[PBEsol ΔSCF on HSE06 geometries] interface model of orthorhombic Hf₀.₅Zr₀.₅O₂(100) on a-SiO₂, Zr atom (bonded to 6 O at 2.10 to 2.30 Å and 1 Cl at 2.42 Å; bonded to the added Cl; 1.7 Å into the orthorhombic Hf0.5Zr0.5O2 from the interface) at an O vacancy with added Cl (charge 0; spin moment 1 μB; 0.6 Å into the orthorhombic Hf0.5Zr0.5O2 from the interface) in a stack (remark: atoms' shifts narrowly missed their lab check; one small model of the interface; the alloy is an ordered stand-in; the mean of any spin-split line): Zr 3d binding energy shift with respect to the same atom without the defect = -1.08 eV
[PBEsol ΔSCF on HSE06 geometries] amorphous ZrO₂ on an amorphous Al₂O₃ substrate, Zr atom (bonded to 7 O at 2.03 to 2.60 Å; 2.4 Å from the defect's centre; 3.9 Å into the amorphous ZrO2 from the interface) at an O vacancy (charge 0; 4.1 Å into the amorphous ZrO2 from the interface) in a stack (remark: atoms' shifts narrowly missed their lab check; one small model of the interface; includes a wider rearrangement of the stack): Zr 3d binding energy shift with respect to the same atom without the defect = -1.18 eV, Zr 3d chemical shift due to initial-state effects, relative to the same atom in the defect-free system = -0.52 eV, final-state contribution to the Zr 3d core-level shift relative to the same atom without the defect = -0.66 eV